Computed values

Calculations on CGa2S (No. 122) with r2SCAN yield a formation energy of -0.27 eV per atom.
With HSE06, we obtain for ordered In0.5Al0.5Te (No. 140) a formation energy of -0.48 eV per atom.
With r2SCAN, we obtain for Se5Te (No. 5) a formation energy of 0.00 eV per atom.
Calculations on Cd3STe2 (No. 156) with r²SCAN+rVV10 yield a formation energy of -0.56 eV per atom.
Calculations on In8LiPd6 (No. 221) with r2SCAN yield a formation energy of -0.50 eV per atom.
Calculations on antiperovskite InNSc3 with r2SCAN yield a formation energy of -1.27 eV per atom.
With r2SCAN, we obtain for Mo3Si (P42/nbc) a formation energy of -0.21 eV per atom. Measurements on Mo3Si (cubic, Pm-3n) find a formation enthalpy of -116.4 kJ/mol.
Calculations on BiPSc2 (No. 194) with r²SCAN+rVV10 yield a formation energy of -1.26 eV per atom.
Calculations on Pm2AgHg (Fm-3m) with r²SCAN+rVV10 yield a formation energy of -0.44 eV per atom.
With r2SCAN, we obtain for B5O12Tm3 (No. 53) a formation energy of -3.22 eV per atom.
With r2SCAN, we obtain for Al4C5Zr2 (No. 166) a formation energy of -0.50 eV per atom.
With r²SCAN+rVV10, we obtain for Zr2(PO4)2(SeO4) (Pc) a formation energy of -2.53 eV per atom.